Simulation summary

triclinic Hf6O11F2 (space group P-1, No. 2) was studied in DFT-HSE06, where its computed band gap equals 5.85 eV.
Within DFT-HSE06, orthorhombic Ga3Sb2As (space group Cmc2_1, No. 36) is found to have a computed band gap of 0.94 eV.